The reaction Ge2H6(g) → GeH3* + GeH3* (dissociative adsorption) at neighbouring atoms of two dimers in one row (bare Si and bare Si) on otherwise H-terminated Si(001)-(2×1) (2.36 nm² simulation cell) was studied in RPBE//r2SCAN+rVV10 (remark: r2SCAN+rVV10 missed its lab check on barriers; a lower path may exist), where its activation barrier relative to the adsorbed state equals 0.40 eV, its ETS − E(separated reactants) equals 0.72 eV, its backward reaction barrier equals 2.78 eV and its energetic span δE, max(Ej − Ei) with state j after state i equals 0.72 eV.
Within HSE06 (partly with r2SCAN force constants) + T-matrix and Boltzmann transport, Cuᵢ in zinc blende GaP (charge state +1, free-carrier scattering neglected, defect concentration 1 × 10²⁰ cm⁻³) (remark: the same calculation in r2SCAN missed its lab check on dopants that give free carriers; the defect's scattering is probably a little low) is found to have an average phonon-defect scattering rate at 0.5 THz of 0.012 ns⁻¹, an average phonon-defect scattering rate at 1 THz of 0.34 ns⁻¹, an average phonon-defect scattering rate at 1.5 THz of 6.0 ns⁻¹, an average phonon-defect scattering rate at 2 THz of 170 ns⁻¹ and an average phonon-defect scattering rate at 3 THz of 62 ns⁻¹.
Within LAK on r2SCAN geometries, an O atom (bonded to 1 In, 1 Ga and 1 Zn; 3.27 Å from the defect) at interstitial H (charge +1; as a hydroxyl; nearest metals Zn at 2.3 Å, Zn at 2.4 Å, Zn at 2.4 Å, In at 2.5 Å and Zn at 2.6 Å) in a-InGaZnO (In:Ga:Zn = 1:1:4) (remark: such values missed their lab check; a learned potential made the glass; includes a lasting rearrangement of the glass) is found to have a nuclear quadrupole coupling constant C_Q of ¹⁷O of 5.12 MHz.
S at the coincidence interface of Rh(111) with β-Si3N4(0001) (one solute atom per 1.56 nm², matched at 25:3 surface cells, rotated by 30°, Si3N4 strained by 2% and 2%) was studied in r2SCAN (remark: this method missed its lab check; an idealized interface, with no sites tried inside the Si3N4; the host has moments that may be an artifact), where its Rice-Wang ΔW_sep per solute, solute retained on the cleaved Rh surface (< 0 embrittling) equals -1.44 eV and its solute-induced change in work of separation, with the solute on the Rh side after fracture equals -0.15 J/m2.
A surface Si atom (bonded to 4 O, and to N of the adsorbate; 1.5 Å below the adsorbate-free surface's top heavy atom) beside intact adsorbed NH3 on amorphous SiO₂ after drying, with 1.4 free OH/nm² and exposed, strained Si centers (surface coverage 0.69 nm⁻²) was studied in r2SCAN ΔSCF on r2SCAN+rVV10 geometries (remark: its lab check passed, but had no case like this; one small patch, and a learned potential made the glass; the surface is metastable, as it has a lower form), where its Si 2p3/2 core ionization energy (relative to the vacuum level of the surface with no adsorbate, calibrated using one experimental peak) equals 109.43 eV, its Si 2p3/2 relative binding energy (substrate line set to zero) equals 0.62 eV, its initial-state Si 2p3/2 chemical shift referenced to the substrate signal equals 0.78 eV and its final-state contribution to the Si 2p3/2 core-level shift relative to the substrate peak equals -0.16 eV.
The reaction RuCp2 → C10H9Ru* + H* (by C-H scission; RuCp2 = bis(cyclopentadienyl)ruthenium) on TiN(111) capped by 1 ML O in the next-layer N positions, with one in three O bearing H (0.93 nm² periodic slab model) was studied in optB88-vdW//r2SCAN+rVV10 (remark: not checked against measurements), where its ΔE, separated reactants → adsorbed products equals 0.96 eV.
An O atom (bonded to 2 In and 2 Zn at 1.97 to 2.12 Å) in amorphous In-Ga-Zn oxide (In:Ga:Zn = 1:1:2) (defect-free, quenched sample 6) was studied in LAK on r2SCAN geometries (remark: such values missed their lab check; a learned potential made the glass), where its nuclear quadrupole coupling constant C_Q of ¹⁷O equals 1.49 MHz.
Within r2SCAN+rVV10, a C atom (bonded to 3 H and N; one of 2 alike) of intact adsorbed 1,3-dimethylimidazol-2-ylidene on pristine Ru(0001) (surface coverage 0.99 nm⁻²) is found to have a shortest C–H bond of 1.09 Å, a max. C-H bond distance of 1.10 Å, a C-N bond distance of 1.46 Å and a perpendicular height above the outermost heavy atom of the adsorbate-free substrate of 2.9 Å.